Simulation summary

- Ru(0001), with a quarter layer of O in hcp hollows (2×2), Cl atom (bonded to 3 Ru of the surface; one of 2 alike) of reacted SiMeCl3 (split into CH3ClSi (on O and Ru) and 2 × Cl (on Ru)), coverage 0.99 per nm²: r2SCAN+rVV10 (remark: other products may be lower) shortest adsorbate–surface Cl–Ru distance 2.45 Å, d$_{max}$(Cl–Ru) to the surface 2.54 Å, vertical offset Δz from the highest non-H atom of the pre-adsorption surface 0.8 Å